Simulation summary

| compound | space group | system | theory | remark | result |
|---|---|---|---|---|---|
| diamond cubic Si | Fd-3m | N on Si's site next to interstitial Ni, charge +1, Cs symmetry, local vibrational mode: the only one found about its light atoms | DFT-r2SCAN | the structure may be metastable in r2SCAN; further local modes may be missing | harmonic wavenumber 630 cm⁻¹; harmonic frequency calculated in the 64-atom host supercell with one k-point 632 cm⁻¹; localised-mode wavenumber in the harmonic approximation for ¹⁵N rather than ¹⁴N on the defect's N site 613 cm⁻¹ |
| hydroxyl-terminated α-Al₂O₃(0001) (15.3 μ-OH/nm²) | - | gain peak (mostly the O-H stretch of hydrogen-bonded OH bonded to two Al; the higher in wavenumber of 2 such) in the infrared difference spectrum (after less before, reacting groups only, field normal to the surface, 20 cm-1 line width) of the step O-H* + Hf(MeCp)2Me(OMe) → O-Hf(MeCp)2(OMe)* + CH4, simulation cell of 1.4 nm² | r2SCAN+rVV10 | such values missed their lab check in r2SCAN+rVV10; the product may have lower forms | harmonic wavenumber 3702 cm⁻¹ |
| α-cristobalite SiO2(101) with 4.9 single silanols per nm² | - | band of the O-H stretch of hydrogen-bonded OH bonded to Si (one mode per cell) at the reacting site after the step Hf-O-H* + HfCl4 → Hf-O-HfCl3* + HCl (earlier: HfCl4 binds at O-H and loses Cl as HCl, then H2O replaces the grafted group's Cl with OH, releasing HCl (three times)), 1.6 nm² cell | r2SCAN+rVV10 | such values missed their lab check in r2SCAN+rVV10; the product may have lower forms | harmonic wavenumber 3550 cm⁻¹; harmonic frequency ω of the deuterated analog (D for H) 2589 cm⁻¹ |
| 4H-carborundum | - | Cᵢ–Oᵢ pair, 4H polytype, charge 0, C1 symmetry, local vibrational mode: the 2nd highest of 6 | PBEsol at r2SCAN's lattice | - | harmonic wavenumber 1064 cm⁻¹ |
| wurtzite zinc(II) oxide | - | Sn(Zn)–Hᵢ pair, charge +1, Cs symmetry, local vibrational mode: the 2nd highest of 4, a bend or wag of H across its bond to O | PBEsol at r2SCAN's lattice | - | harmonic wavenumber 874 cm⁻¹ |
| H-covered Ge(001)-2×1, with its top layer of Si | - | loss peak (mostly the Si-H stretch of SiH2 bonded to two Ge; the higher in wavenumber of 2 such) in the infrared difference spectrum (after less before, reacting groups only, field normal to the surface, 20 cm-1 line width) of the step H* + H* → H2(g) (with both atoms from the first of two neighbouring top atoms that aren't dimerised (SiH-H and SiH-H); each site atom also has an outer H), simulation cell of 2.6 nm² | r2SCAN+rVV10 | the product may have lower forms | harmonic wavenumber 2202 cm⁻¹ |
| aminated monoclinic HfO2(001), with 3.8 bridging NH2 and 3.8 bridging OH per nm² | - | band of the rock of NH2 bonded to two Hf (4 modes per cell), simulation cell of 1.1 nm² | rev-vdW-DF2 | such values missed their lab check in r2SCAN+rVV10 | harmonic vibrational frequency (intensity-weighted average) 574 cm⁻¹ |
| gaseous YCl2⁻ | - | singlet, anion of: yttrium dichloride | ωB97X-D3(BJ) | - | ω_harm (mode 3 of 4, numbered by increasing wavenumber) 283 cm⁻¹; ω_harm (mode 4 of 4, numbered by increasing wavenumber) 333 cm⁻¹ |